DFT results

| compound | system | method | remark | r(Si-H) at charge 0 [Å] | harmonic Si-H stretching-mode wavenumber (q = 0) [cm-1] | anharmonic Si-H stretch vibration wavenumber, q = 0 [cm-1] | harmonic vibrational frequency of the Si-D stretch, charge 0 [cm-1] | anharmonic Si-D stretching frequency, charge state 0 [cm-1] |
|---|---|---|---|---|---|---|---|---|
| a Si vacancy with added 2 H near the interface of Si4O5N2 on Si(001) | 3.4 Å into the Si from interface 1 | DFT-r2SCAN | one site in one model; this method missed its lab check | 1.490 | 2141 | 2043 | 1540 | 1490 |
| an O vacancy with added 2 H near the interface of Al-doped HfO2/SiO2 on Si(001) | 0.5 Å into the amorphous SiO2 from interface 2, the first interface of SiO2 with HfO2 | DFT-r2SCAN | one site in one model; this method missed its lab check | 1.462 | 2317 | 2249 | 1667 | 1631 |